Y$_3$AlGe$_3$ (Cmcm) was studied in r²SCAN, where its colour CIELAB (L*) equals 74, its colour CIELAB (a*) equals 3, its colour CIELAB (b*) equals 1 and its colour CIELAB (C*) equals 3.
Ba$_2$TbNbO$_6$ (I4/m) was studied in r²SCAN, where its mean Bader charge (Ba) equals 1.58 e, its mean Bader charge (Tb) equals 2.16 e, its mean Bader charge (Nb) equals 2.87 e and its mean Bader charge (O) equals -1.36 e.
BaAg2SnGe (P4/nmm) was studied in r²SCAN, where its mean Bader charge (Ba) equals 1.29 e, its mean Bader charge (Ag) equals -0.40 e, its mean Bader charge (Sn) equals -0.09 e and its mean Bader charge (Ge) equals -0.40 e.
AgAuSn4 (P2/m) was studied in r²SCAN, where its field gradient Vzz (Ag) equals 0.75 ×10²¹ V/m² and its field gradient's asymmetry (Ag) equals 0.75.
Within r²SCAN, BaAgZn (P-6m2) is found to have a bulk modulus of 34 GPa.
MnICl$_3$ (P2$_1$/c) was studied in r²SCAN+U+rVV10, where its states at the Fermi level per eV per atom of its element (Mn 3d) equals 0.27, its states at the Fermi level per eV per atom of its element (I 5p) equals 0.61 and its states at the Fermi level per eV per atom of its element (Cl 3p) equals 0.16.
Within r²SCAN, KMg$_3$In$_2$ (Immm) is found to have a mean Bader charge (K) of 0.73 e, a mean Bader charge (Mg) of 1.30 e and a mean Bader charge (In) of -2.31 e.
PuOBr (P4/nmm) was studied in r²SCAN+U, where its electrons per atom (filled shells, Pu 6d) equals 1.2, its band centre from the valence band top (filled shells, Pu 6d) equals -4.50 eV, its electrons per atom (filled shells, Pu 5f) equals 5.2, its band centre from the valence band top (filled shells, Pu 5f) equals -1.04 eV, its electrons per atom (filled shells, O 2p) equals 4.7 and its band centre from the valence band top (filled shells, O 2p) equals -4.23 eV.
GaCr$_5$Se$_8$ (F-43m) was studied in r²SCAN, where its field gradient Vzz (Ga) equals 0.00 ×10²¹ V/m².
MnRuIr$_3$ (C2/m) was studied in r²SCAN, where its net moment equals 0.00 μB per atom.
MgZn$_{17}$In (R3m) was studied in r²SCAN, where its unscreened plasma energy of free electrons equals 6.21 eV, its least unscreened plasma energy over polarisations equals 5.97 eV, its lowest plasmon equals 11.71 eV, its plasmonic quality −ε1/ε2 at 633 nm equals 1.2, its sunlight absorbed by an opaque piece equals 15 % and its daylight through a 10 nm film equals 12 %.
Within r²SCAN, CaNpS3 (Pnma) is found to have an energy above hull of 42 meV/atom, a cohesive energy of 5.14 eV/atom, a density of 5.43 g/cm³ and a formation energy with spin-orbit coupling of -2.069 eV/atom.
ZrCu$_4$Ga (F-43m) was studied in r²SCAN, where its nearest neighbours (Cu–Cu) equals 2.44 Å, its nearest neighbours (Cu–Ga) equals 2.86 Å and its nearest neighbours (Zr–Cu) equals 2.86 Å.
AmReH$_9$ (P6$_3$/mmc) was studied in r²SCAN, where its hole mass (in the ab plane) equals 1.8 m_e and its hole mass (along c) equals 1.9 m_e.
Ti$_2$Cd (I4/mmm) was studied in r²SCAN, where its nearest neighbours (Ti–Ti) equals 2.81 Å and its nearest neighbours (Cd–Cd) equals 2.84 Å.
BiRu$_2$O$_6$ (P-31m) was studied in r²SCAN, where its distance to the next valence band of its spin equals 0.19 eV.